Calculated properties

Formula, Symmetry, Theory, Result
YAg3Al, "P2_1/m, monoclinic", DFT (r2SCAN), mean Bader charge (Y) 1.71 e; mean Bader charge (Ag) -0.90 e; mean Bader charge (Al) 0.99 e
Pd12In3Sn, P4/mmm, DFT (r2SCAN), "electrons per atom (filled shells, Sn 5s) 1.4; band centre from the Fermi level (filled shells, Sn 5s) -7.58 eV; electrons per atom (filled shells, Sn 5p) 2.3; band centre from the Fermi level (filled shells, Sn 5p) -4.20 eV"